First-principles data

Crystal & Space group & Theory & Theoretical smallest direct gap [eV] \\
\hline
Ca1 Cu1 Se3 Y1 & #63 & DFT-HSE06 & 2.160 \\